Formula, Case, Theory, Remark, "Log10 of the net rate per site in s⁻¹, ignoring competing reactions (150 °C)", "Log10 of the net rate per site in s⁻¹, ignoring competing reactions (250 °C)", "Log10 of the net rate per site in s⁻¹, ignoring competing reactions (350 °C)"
amorphous SiO2 with 4.1 OH/nm², "reaction [C2H2N3]* + HfCl4 → Cl* + [C2H2N3]HfCl3 at a full inhibitor layer of 1,2,4-triazole (bound by triazole + OH* → C2H2N3* + H2O; 3.4 per nm²), less one molecule per cell,, 1.45 nm² slab cell, gas phase at 10 Pa", transition-state theory on r2SCAN+rVV10, not checked against measurements; one patch of a glass that a learned potential made; the slab has a lower form; with estimated vibrations, -6.9, -3.1, -1.6
amorphous Al2O3 with 7.2 OH/nm², "reaction [C5H9O2]* + Mo(CO)6 → [C5H9O2]Mo(CO)5* + CO at a full inhibitor layer of pivalic acid (bound by tBuCOOH + OH* → C5H9O2* + H2O; 3.6 per nm²), less one molecule per cell,, 1.11 nm² slab cell, gas phase at 10 Pa", transition-state theory on r2SCAN+rVV10, not checked against measurements; one patch of a glass that a learned potential made; the slab has a lower form; with estimated vibrations, -15.0, -12.2, -10.2
bare Ru(0001) surface, "reaction Hf(NMe2)4 → C8H23HfN4* + H* (by C-H scission; Hf(NMe2)4 = tetrakis(dimethylamido)hafnium) at a full inhibitor layer of butanethiol (bound by BuSH → C4H9S* + ½ H2; 5.7 per nm²), less one molecule per cell,, 1.57 nm² slab cell, gas phase at 10 Pa", transition-state theory on r2SCAN+rVV10, "not checked against measurements; a product has no bond to the surface, and might desorb; an unconfirmed saddle; assumes that the H is carried off; with estimated vibrations", -23.7, -20.5, -18.2
bare W(110) surface, "reaction Zr(NMe2)4 → C8H23N4Zr* + H* (by C-H scission; Zr(NMe2)4 = tetrakis(dimethylamido)zirconium) at a full inhibitor layer of acetic acid (bound by AcOH → C2H3O2* + ½ H2; 7.4 per nm²), 1.48 nm² slab cell, gas phase at 10 Pa", transition-state theory on r2SCAN+rVV10, "not checked against measurements; assumes that the H is carried off; the inhibitors move aside, over an unknown barrier; with estimated vibrations", -29.4, -25.2, -22.2
amorphous HfO2 with 6.7 OH/nm², "reaction O-H* + HfCp(NMe2)3 → O-Hf(C5H5)(NMe2)2* + HNMe2 (HfCp(NMe2)3 = (cyclopentadienyl)tris(dimethylamido)hafnium) at a full inhibitor layer of 3-hexyne (bound by hexyne + H* → C6H11*; 2.5 per nm²), less one molecule per cell,, 1.19 nm² slab cell, gas phase at 10 Pa", transition-state theory on ωB97M-V//r2SCAN+rVV10, not checked against measurements; a spectator ligand has slipped on or left its metal; includes a rearrangement of the surface; one patch of a glass that a learned potential made; with estimated vibrations, 1.5, 0.5, -0.2
a-Si3N4 with 4.3 NH2/nm² and 4.3 NH/nm², "reaction Mo(CO)6 → Mo(CO)5* + CO at a full inhibitor layer of HCOOH (bound by HCOOH + NH2* → CHO2* + NH3; 4.3 per nm²), 1.16 nm² slab cell, gas phase at 10 Pa", transition-state theory on rev-vdW-DF2//r2SCAN+rVV10, not checked against measurements; an unconfirmed saddle; its edge-sharing tetrahedra may be unusually reactive; one patch of a glass that a learned potential made; the separated products may be too high; the slab has a lower form; with estimated vibrations, -11.9, -9.6, -8.1